HSE06+D3 predicts that GeAsSe (No. 52) has a net magnetic moment μ of 0.00 μ_B/atom.
r2SCAN+rVV10 gives ordered In2Se0.5S2.5 (No. 59) a net magnetic moment μ of 0.00 μ_B/atom.
B3LYP gives AgCd2AlO4 (No. 121) a net magnetic moment μ of 0.00 μ_B/atom.
DFT-r2SCAN gives LaCo5Ge3 (No. 62) a net magnetic moment μ of 0.00 μ_B/atom.
r2SCAN+rVV10 gives Ba8Rh2H (No. 12) a net magnetic moment μ of 0.00 μ_B/atom.
DFT-r2SCAN gives Sr3Ge4O12 (No. 229) (remark: the magnetic order is undecided) a net magnetic moment μ of 0.10 μ_B/atom.
DFT-HSE06 gives CsCuAu2S2 (No. 12) a net magnetic moment μ of 0.00 μ_B/atom.
r2SCAN+rVV10 predicts that NaBiO2 (C2/c) has a net magnetic moment μ of 0.00 μ_B/atom.
DFT-PBEsol gives Sr5Sn3 (No. 140) a net magnetic moment μ of 0.00 μ_B/atom.
r2SCAN+rVV10 gives ordered Mg0.2Cd0.8Se (No. 82) a net magnetic moment μ of 0.00 μ_B/atom.
DFT-r2SCAN gives Ce3Pd5Si (No. 74) (remark: the magnetic order is undecided) a net magnetic moment μ of 0.11 μ_B/atom.
r2SCAN+rVV10 predicts that Hg2CdTeSe2 (No. 36) has a net magnetic moment μ of 0.00 μ_B/atom.
DFT-r2SCAN predicts that Er6Ni2Sn (No. 71) (remark: 4f moments left out) has a net magnetic moment μ of 0.00 μ_B/atom.
HSE06+D3 predicts that Ag2CdSnSeS3 (No. 1) has a net magnetic moment μ of 0.00 μ_B/atom.
DFT-r2SCAN gives NaTaN2 (No. 227) a net magnetic moment μ of 0.00 μ_B/atom.
r2SCAN+rVV10 predicts that Hf2ZrN4 (No. 62) has a net magnetic moment μ of 0.00 μ_B/atom.
r2SCAN+U gives Mg4VO5 (No. 12) a net magnetic moment μ of 0.00 μ_B/atom.
DFT-r2SCAN gives BaZrTe3 (Pnma) a net magnetic moment μ of 0.00 μ_B/atom.
DFT-r2SCAN gives BaSrCeZrO6 (No. 2) a net magnetic moment μ of 0.00 μ_B/atom.
r2SCAN+rVV10 gives Li2MgF4 (No. 91) a net magnetic moment μ of 0.00 μ_B/atom.
DFT-r2SCAN gives Cu2ScSe3 (No. 12) a net magnetic moment μ of 0.00 μ_B/atom.
DFT-HSE06 gives Sc4In2O (No. 139) a net magnetic moment μ of 0.00 μ_B/atom.
r2SCANh gives samarium orthoantimonate (No. 14) (remark: 4f moments left out) a net magnetic moment μ of 0.00 μ_B/atom.
DFT-r2SCAN gives La3ZnGaGe4 (Cm) a net magnetic moment μ of 0.00 μ_B/atom.